DFT results

r2SCAN run on gallium antimonide-I, chlorine replacing antimony (ClSb), charge +2 finished: d(Cl–Ga) for the 2 closest Ga atoms = 2.61 angstrom, chlorine–gallium separation for the 3rd to 4th closest neighbouring gallium atoms = 3.20 angstrom